Computed values

Within SevenNet-l3i5 (machine-learned potential), MgSc3Ni2 (P4/mmm) is found to have a Hill shear modulus of 21.30 GPa, a VRH Young's modulus of 57.89 GPa, an elastic constant C<sub>11</sub> of 120.2 GPa, an elastic constant C<sub>12</sub> of 57.28 GPa, an elastic constant C<sub>13</sub> of 56.44 GPa and an elastic constant C<sub>33</sub> of 67.45 GPa.
Within MACE-MPA-0 (machine-learned potential), Y<sub>3</sub>GaSe<sub>2</sub> (Immm, No. 71) is found to have a Hill shear modulus of 43.10 GPa, a VRH Young's modulus of 106.8 GPa, a Voigt-Reuss-Hill Poisson ratio ν<sub>VRH</sub> of 0.239, a longitudinal wave speed c<sub>L</sub> in a polycrystal of 4.766 km/s, a transverse elastic wave velocity in the polycrystal of 2.791 km/s and an elastic-constant Debye temperature T<sub>D</sub> of 316.2 K.
Within PBEsol, Li3AcAs2 (C2/m) is found to have a Hill shear modulus of 38.75 GPa, a VRH Young's modulus of 92.81 GPa, a Voigt-Reuss-Hill Poisson ratio ν<sub>VRH</sub> of 0.198, a longitudinal wave speed c<sub>L</sub> in a polycrystal of 4.309 km/s, a transverse elastic wave velocity in the polycrystal of 2.645 km/s and an elastic-constant Debye temperature T<sub>D</sub> of 320.9 K.
Within PET-OMat-S (machine-learned potential), ScCu2AlGa2 (Cccm) is found to have a Hill shear modulus of 55.67 GPa, a VRH Young's modulus of 139.9 GPa, a highest Γ-point phonon frequency of the simulation cell of 405.0 1/cm, a Voigt-Reuss-Hill Poisson ratio ν<sub>VRH</sub> of 0.257, a longitudinal wave speed c<sub>L</sub> in a polycrystal of 5.361 km/s and a transverse elastic wave velocity in the polycrystal of 3.066 km/s.
Within r²SCAN, NaZnCdInS<sub>4</sub> (Cm, No. 8) is found to have a Hill shear modulus of 14.19 GPa, a VRH Young's modulus of 38.75 GPa, a highest Γ-point phonon frequency of the simulation cell of 335.9 1/cm, an enthalpy of mixing ΔH<sub>mix</sub> from the Cm end members NaCd<sub>2</sub>InS<sub>4</sub> and NaZn<sub>2</sub>InS<sub>4</sub> of 1.923 meV atom⁻¹, a Voigt-Reuss-Hill Poisson ratio ν<sub>VRH</sub> of 0.366 and a longitudinal wave speed c<sub>L</sub> in a polycrystal of 4.192 km/s.
Within PET-OMat-S (machine-learned potential), NaAg<sub>2</sub>PS<sub>4</sub> (I-42m, No. 121) is found to have a Hill shear modulus of 15.30 GPa, a VRH Young's modulus of 40.89 GPa, an elastic constant C<sub>11</sub> of 65.46 GPa, an elastic constant C<sub>12</sub> of 34.33 GPa, an elastic constant C<sub>13</sub> of 33.02 GPa and an elastic constant C<sub>33</sub> of 48.12 GPa.
Ca4Ag2InGa (R-3m) was studied in PET-MAD-S 1.6 (machine-learned potential), where its Hill shear modulus equals 19.71 GPa, its VRH Young's modulus equals 51.68 GPa, its elastic constant C<sub>11</sub> equals 81.83 GPa, its elastic constant C<sub>12</sub> equals 32.64 GPa, its elastic constant C<sub>13</sub> equals 22.40 GPa and its elastic constant C<sub>33</sub> equals 92.22 GPa.
Within MACE-MPA-0 (machine-learned potential), Nb2FePtSn2 (I-42d) is found to have a Hill shear modulus of 65.00 GPa, a VRH Young's modulus of 173.4 GPa, an elastic constant C<sub>11</sub> of 252.5 GPa, an elastic constant C<sub>12</sub> of 139.7 GPa, an elastic constant C<sub>13</sub> of 130.7 GPa and an elastic constant C<sub>33</sub> of 262.0 GPa.